First-principles data

HSE06 on r²SCAN geometries run on 4H-SiC (P63mc) with a substitutional P concentration of 1.3×10²¹/cm³ (2.78% of Si lattice sites), periodic array of neutral dopants, site beside 4 C (quasi-cubic), at the undoped r2SCAN lattice, site symmetry 3m, no spin-orbit coupling (remark: not checked against measurements; another form is close in energy, and other methods may prefer it) finished: EF − EC (rigid-band approximation, undoped host at the same electron concentration) = 0.377 eV, rigid-band DOS at EF of the host at the same n-type carrier concentration = 7.6e+21 per eV per cm³
r2SCAN run on amorphous InGaZnO4 of low density (5.53 g/cm³), In atom (bonded to 6 O; 3.14 Å from the defect) at interstitial H (charge +1; as a hydroxyl; nearest metals Zn at 2.4 Å, Ga at 2.6 Å, Ga at 2.6 Å, In at 3.1 Å and Zn at 3.2 Å) (remark: not checked against measurements; a learned potential made the glass; without the cell's charged background, about 0.2 eV higher per unit of positive charge; with the core hole its sign may differ) finished: initial-state In 1s core-level binding energy shift relative to the In average in the defect-free film = 0.24 eV, initial-state indium 1s core-electron binding energy minus that of the same atom without the defect = 0.04 eV
optB88-vdW//rev-vdW-DF2 run on reaction Sc(acac)* → Sc* + acac* on Sc/Si-terminated ScSi(010) (axes c < a < b), acac: acetylacetonate (remark: this method puts whole depositions too far uphill; the program warned about an electronic state) finished: ΔE_rxn (species adsorbed separately) = 2.21 eV
transition-state theory on r²SCAN+rVV10 (no better than guessing on published processes) run on Si(110), with one H on each top Si atom versus amorphous SiO2 with 4.1 OH per nm², initial uptake of BCl3 with no inhibitor, precursor at 10 Pa (remark: this method missed its lab check on sticking probabilities; first steps on ideal surfaces, not a film's selectivity; one patch of a glass that a learned potential made; the limits are for a further step that takes 1 s or no time; the slab has a lower form; this approach missed its lab check on selectivity) finished: lower limit of log10 of the uptake rate on H-terminated Si(110) over that on SiO2 (400 °C) = -16.1, lower limit of log10 of the uptake rate on H-terminated Si(110) over that on SiO2 (500 °C) = -14.0, lower limit of log10 of the uptake rate on H-terminated Si(110) over that on SiO2 (600 °C) = -12.4, upper limit of log10 of the uptake rate on H-terminated Si(110) over that on SiO2 (400 °C) = -9.7, upper limit of log10 of the uptake rate on H-terminated Si(110) over that on SiO2 (500 °C) = -8.5, upper limit of log10 of the uptake rate on H-terminated Si(110) over that on SiO2 (600 °C) = -7.5
r2SCAN run on alpha-quartz SiO2 (#154), pair made of interstitial O and C incorporated on the Si sublattice (O_i–C_Si), charge +1, C1 symmetry finished: ⟨d(C–O)⟩ over 3 O neighbors of the defect C = 1.283 Å, O-O bond distance at the defect site = 1.340 Å, net μ_spin = 1 μB
ωB97X-D3(BJ) run on precursor complex in the gas-phase ligand metathesis of MoCl4 with SiH2I2 giving MoCl3I and SiH2ClI, triplet finished: S − S(separated reactants) at 298 K and 1 bar = -157.4 J/(mol K), net Hirshfeld charge on the first reactant moiety = -0.18 e, α minus β electron population on the first reactant's atoms = 1.97
HSE06-D3(BJ)//r²SCAN+rVV10 run on otherwise H-covered Si(110), reaction Al(CH3)3(g) → Al(CH3)2* + CH3* (dissociative adsorption) at two bonded surface atoms (bare Si and bare Si), 1.25 nm² cell (remark: not checked against measurements) finished: adsorption energy before reaction (negative if bound) = -0.90 eV, reaction energy ΔE, separated reactants → product = -2.81 eV
HSE06 on r²SCAN geometries run on gallium zinc oxide (amorphous, 5 Ga per 1 Zn), Ga atom (bonded to 5 O; 2.67 Å from the defect) at interstitial H (charge +1; as a hydroxyl; nearest metals Ga at 2.3 Å, Ga at 2.4 Å, Zn at 2.4 Å, Ga at 2.7 Å and Ga at 2.8 Å) (remark: such values missed their lab check; a learned potential made the glass) finished: ⁷¹Ga NMR quadrupolar coupling parameter C_Q = -17.4 MHz
r2SCAN run on amorphous 1:3:6 indium-gallium-zinc oxide, Ga atom (neighbours O at 1.81, 1.81 and 1.89 Å; nearest metal Zn at 2.68 Å; 1.83 Å from the defect) with the most spin in its sphere at an O vacancy (charge +1; the missing O was bonded to 2 Ga and 2 Zn; nearest metals Ga at 1.8 Å, Zn at 2.2 Å, Zn at 2.4 Å, Ga at 3.0 Å and Zn at 3.1 Å) (remark: a learned potential made the glass; it may ionize in a larger cell; this form is never the stable one in HSE06) finished: atomic s spin population ρs in the PAW sphere = 0.090 electrons, on-site p spin magnetisation within the PAW radius = 0.099 electrons, l = 2 spin population in the atom's PAW augmentation sphere = 0.008 electrons
ωB97M-V/SMD//B3LYP-D4 run on the aqueous cleavage of the Si-Ge bond of Si(GeH3)F2-GeH3 (a cluster model of SiGe) by water, 3 further explicit waters, in pure water, associative path (remark: this method missed its lab check; in ωB97M-V/SMD it lies below a neighboring minimum, so is no barrier from that side) finished: Gibbs free energy of TS3 (2 H transfers) relative to the separated reactants at 25 °C = 42.1 kJ mol⁻¹
HSE06 run on zinc-blende GaAs, Cl interstitial migration, path: the lowest for long-range travel, charge +1 (remark: a rival form or path lies close; the same calculation in r2SCAN missed its lab check) finished: ΔVm (> 0 if the migration barrier rises under compression) = 4.1 Å³, biaxial strain sensitivity of the activation energy for migration, (001) plane, tension positive, signed minimum over orientations = -57 meV/%, dE_m/dε for in-plane biaxial strain, (001) plane (ε > 0 in tension, max. over orientations) = 50 meV/%, minimum strain derivative of the migration barrier over orientations, uniaxial stress along [110] (tensile strain positive) = -28 meV/%, largest (most positive) strain coefficient of the migration energy among orientations, under uniaxial tension along [110] = 27 meV/%
HSE06 run on threefold-coordinated In atom (two P neighbors, one O neighbor, one dangling bond) near the Al2O3/In-terminated InP(001) interface, 0.3 Å into the InP from interface 2, the lower cation-terminated (001) face of InP against Al2O3 (remark: one site in one model; one charge is only metastable; the defect moves or rebonds away from this site; this method failed its lab check on Si and SiC) finished: Fermi level position above the InP VBM where the stable charge state changes between +1 and 0 = 1.64 eV, (+1/0) charge transition level below the CBM of InP = -0.32 eV, defect level (+1/0) above EV of a-Al2O3 = 2.95 eV, E_CBM(a-Al2O3) − ε(+1/0) = 2.49 eV, Fermi level position above the InP VBM where the stable charge state changes between +1 and -1 = 1.60 eV, (+1/-1) charge transition level below the CBM of InP = -0.28 eV
rev-vdW-DF2 run on CHCHCCHCHC on Ru(10-11) finished: shortest C–Ru bond length between adsorbate and surface = 2.03 Å, longest C-C bond length in the adsorbate = 1.47 Å
r2SCAN run on amorphous In-Ga oxide (In:Ga = 1:1), In atom (bonded to 5 O at 2.09 to 2.17 Å), defect-free, quenched sample 4 (remark: such values missed their lab check, which had only other elements; a learned potential made the glass) finished: nuclear quadrupole interaction constant C_Q(¹¹⁵In) = 254 MHz, quadrupolar asymmetry parameter ηQ = 0.13
r²SCAN+rVV10 run on AlMe3 adsorbed on Si0.5Ge0.5(100)-(2×1), with one Cl on each dimer atom, coverage 0.82 per nm², intact (remark: one random arrangement of the alloy; at best metastable, as a reacted form is lower in r2SCAN+rVV10) finished: deformation energy of the surface = 0.02 eV, adsorbate preparation energy = 0.03 eV, interaction energy between the deformed adsorbate and the deformed surface = -0.48 eV, nonlocal vdW term of the adsorption energy = -0.25 eV
r²SCAN-D4//ωB97X-D3(BJ) run on intermediate of the gas-phase reaction Hf(CH3O)3Cp + cyclo[OSiH2OSiH2] → Hf(OSiH2OSiH2OCH3)(CH3O)2Cp, singlet, with both the old and the new bonds; second reactant: a molecular model of a siloxane ring of two Si; surface modeled: silica (remark: not checked against measurements) finished: relative enthalpy ΔH at 298 K (isolated reactants taken as zero) = -107.2 kJ mol⁻¹